Simulation summary

Compound & Case & Method & Remark & Et − EV (0/-1, ML WS₂) [eV] & Trap depth ε(0/-1) below the monolayer WS₂ CBM [eV] & Thermodynamic charge-state transition energy (0/-1) measured from the valence band top of amorphous HfO₂ [eV] & Ec − E(0/-1), amorphous HfO₂ [eV] \\
\hline
a W vacancy near the interface of amorphous HfO2 on monolayer WS2 & 3.1 Å into the monolayer WS2 from interface 2, at a site bonded to 6 S & HSE06+D3(BJ) & one site in one model; a metastable level; the carrier is trapped on other atoms nearby; this method missed its lab check & 0.69 & 1.38 & 2.05 & 3.51 \\